Computed values

| compound | case | theory | remark | E_slab+ads − E_slab − E_ads,free [eV] |
|---|---|---|---|---|
| HNEt2 adsorbed on amorphous SiO2 with 4.1 OH per nm² | coverage 0.69 per nm², intact | r2SCAN+rVV10 | this method missed its lab check; one small patch, and a learned potential made the glass; the surface is metastable, as it has a lower form; at best metastable, as a reacted form is lower in r2SCAN+rVV10 | -1.08 |